| formula | symmetry | case | functional | result |
|---|---|---|---|---|
| GaAlN2 | R3m | - | SevenNet-0 (machine-learned potential) | V/N 11.2 A^3/atom |
| O2SeY2 | P-3m1 | +1% uniaxial strain parallel to [0001] | PBE | hole effective mass (harmonic mean over directions) 0.638 mₑ; strain energy 0.781 meV per atom; axial stress under uniaxial loading (tensile positive) 1.520 GPa |
| BaSr2Sn3O6 | C2 | -3.6% biaxial strain in the (001) plane, other dimensions held | HSE03 | calculated min. direct gap 0.350 eV |
| Hf2KLaO6 | Amm2 | pressure: 8 GPa, input structure: Cm (No. 8) | PBEsol | V/N 13.0 A^3/atom |